{"formula": "amorphous In-Zn mixed oxide with a molar In-to-Zn ratio of 5:1", "case": "In atom (neighbours O at 2.07, 2.15, 2.19, 2.29 and 2.42 Å; H at 1.91 Å; nearest metal In at 3.22 Å; 1.91 Å from the defect) at an O vacancy holding one H (charge -1; as H on metal; the missing O was bonded to 3 In; nearest metals In at 1.8 Å, In at 2.1 Å, In at 2.4 Å, In at 3.4 Å and In at 3.6 Å)", "xc": "HSE06 ΔSCF on r²SCAN geometries", "remark": "not checked against measurements; a learned potential made the glass; it may ionize in a larger cell; metals trap two of the electrons, and in HSE06 such forms are almost never as stable as charge +1; without the cell's charged background, about 0.2 eV higher per unit of positive charge", "core-level In 3d binding-energy shift (relative to its element's mean in the defect-free film) [eV]": 0.11}
{"formula": "amorphous In-Ga-Zn-O (In:Ga:Zn = 2:1:3)", "case": "In atom (neighbours O at 2.07, 2.14, 2.17 and 2.23 Å; H at 1.97 Å; nearest metal Zn at 3.22 Å; 1.97 Å from the defect) at an O vacancy holding one H (charge +1; as H on metal; the missing O was bonded to 2 In and 1 Ga; nearest metals In at 2.1 Å, In at 2.3 Å, Ga at 2.7 Å, Zn at 3.0 Å and Ga at 3.2 Å)", "xc": "HSE06 ΔSCF on r²SCAN geometries", "remark": "not checked against measurements; a learned potential made the glass; includes a lasting rearrangement of the glass; without the cell's charged background, about 0.2 eV higher per unit of positive charge", "core-level In 3d binding-energy shift (relative to its element's mean in the defect-free film) [eV]": 0.58}
{"formula": "amorphous form of InGaZnO₄", "case": "In atom (neighbours O at 2.02, 2.07, 2.22 and 2.22 Å; H at 1.74 Å; nearest metal Ga at 3.00 Å; 1.74 Å from the defect) at an O vacancy holding one H (charge -1; as H on metal; the missing O was bonded to 3 In; nearest metals In at 1.7 Å, In at 1.8 Å, In at 2.2 Å, Zn at 3.1 Å and In at 3.2 Å)", "xc": "r²SCAN ΔSCF", "remark": "not checked against measurements; a learned potential made the glass; it may ionize in a larger cell; metals trap two of the electrons, and in HSE06 such forms are almost never as stable as charge +1; without the cell's charged background, about 0.2 eV higher per unit of positive charge", "core-level In 3d binding-energy shift (relative to its element's mean in the defect-free film) [eV]": -0.60}
{"formula": "amorphous In-Zn mixed oxide with a molar In-to-Zn ratio of 1:1", "case": "In atom (neighbours O at 2.09, 2.15, 2.18, 2.23 and 2.55 Å; H at 1.82 Å; nearest metal Zn at 2.80 Å; 1.82 Å from the defect) at an O vacancy with one H 3.4 Å away (charge -1; as H on metal; the missing O was bonded to 3 In and 1 Zn; the metals nearest to the vacant site are Zn at 1.6 Å, In at 1.9 Å, In at 1.9 Å, In at 2.8 Å and In at 3.4 Å)", "xc": "LAK ΔSCF on r²SCAN geometries", "remark": "not checked against measurements; a learned potential made the glass; it may ionize in a larger cell; metals trap two of the electrons, and in HSE06 such forms are almost never as stable as charge +1; without the cell's charged background, about 0.2 eV higher per unit of positive charge", "core-level In 3d binding-energy shift (relative to its element's mean in the defect-free film) [eV]": -0.07}
{"formula": "amorphous In-Ga mixed oxide with a molar In-to-Ga ratio of 2:1", "case": "In atom (neighbours O at 2.07, 2.09, 2.16, 2.23, 2.37 and 2.55 Å; nearest metal Ga at 3.20 Å; 3.06 Å from the defect) at interstitial H (charge +1; as a hydroxyl; nearest metals In at 2.5 Å, In at 2.5 Å, In at 2.8 Å, In at 3.0 Å and In at 3.1 Å)", "xc": "LAK ΔSCF on r²SCAN geometries", "remark": "not checked against measurements; a learned potential made the glass; without the cell's charged background, about 0.2 eV higher per unit of positive charge", "core-level In 3d binding-energy shift (relative to its element's mean in the defect-free film) [eV]": 0.37}
{"formula": "amorphous In-Ga mixed oxide with a molar In-to-Ga ratio of 1:1", "case": "In atom (with a share of the trapped electrons; neighbours O at 2.09, 2.13, 2.16 and 2.33 Å; nearest metal In at 3.02 Å; 4.16 Å from the defect) at interstitial H (charge -1; as a hydroxyl; nearest metals Ga at 2.3 Å, In at 2.6 Å, In at 2.7 Å, Ga at 2.7 Å and Ga at 2.7 Å)", "xc": "LAK ΔSCF on r²SCAN geometries", "remark": "not checked against measurements; a learned potential made the glass; metals trap two of the electrons, and in HSE06 such forms are almost never as stable as charge +1; includes a lasting rearrangement of the glass; without the cell's charged background, about 0.2 eV higher per unit of positive charge", "core-level In 3d binding-energy shift (relative to its element's mean in the defect-free film) [eV]": -0.50}
{"formula": "amorphous In-Ga-Zn-O (In:Ga:Zn = 10:1:1)", "case": "In atom (neighbours O at 2.11, 2.17, 2.21 and 2.43 Å; H at 1.74 Å; nearest metal Ga at 3.09 Å; 1.74 Å from the defect) at an O vacancy with one H 2.5 Å away (charge -1; as H on metal; the missing O was bonded to 3 In and 1 Ga; the metals nearest to the vacant site are Ga at 1.6 Å, In at 2.1 Å, In at 2.2 Å, In at 2.4 Å and In at 3.6 Å)", "xc": "HSE06 ΔSCF on r²SCAN geometries", "remark": "not checked against measurements; a learned potential made the glass; the structure isn't a minimum in HSE06; metals trap two of the electrons, and in HSE06 such forms are almost never as stable as charge +1; without the cell's charged background, about 0.2 eV higher per unit of positive charge", "core-level In 3d binding-energy shift (relative to its element's mean in the defect-free film) [eV]": 0.25}
{"formula": "amorphous In-Ga-Zn-O (In:Ga:Zn = 5:1:3)", "case": "In atom (with a share of the trapped electrons; neighbours O at 2.14, 2.23, 2.23 and 2.32 Å; nearest metal In at 2.97 Å; 1.98 Å from the defect) at an O vacancy holding one H (charge -1; as H on metal; the missing O was bonded to 3 In and 1 Zn; nearest metals In at 1.6 Å, In at 2.0 Å, Zn at 2.1 Å, In at 2.7 Å and In at 3.4 Å)", "xc": "LAK ΔSCF on r²SCAN geometries", "remark": "not checked against measurements; a learned potential made the glass; it may ionize in a larger cell; metals trap two of the electrons, and in HSE06 such forms are almost never as stable as charge +1; without the cell's charged background, about 0.2 eV higher per unit of positive charge", "core-level In 3d binding-energy shift (relative to its element's mean in the defect-free film) [eV]": -0.05}
{"formula": "amorphous In-Ga-Zn oxide (In:Ga:Zn = 4:1:1)", "case": "In atom (with a share of the trapped electrons; neighbours O at 2.10, 2.12, 2.17 and 2.63 Å; nearest metal In at 2.95 Å; 3.96 Å from the defect) at interstitial H (charge -1; as a hydroxyl; nearest metals In at 2.5 Å, In at 2.7 Å, In at 2.8 Å, In at 3.2 Å and In at 3.3 Å)", "xc": "r²SCAN ΔSCF", "remark": "not checked against measurements; a learned potential made the glass; metals trap two of the electrons, and in HSE06 such forms are almost never as stable as charge +1; includes a lasting rearrangement of the glass; without the cell's charged background, about 0.2 eV higher per unit of positive charge", "core-level In 3d binding-energy shift (relative to its element's mean in the defect-free film) [eV]": -0.35}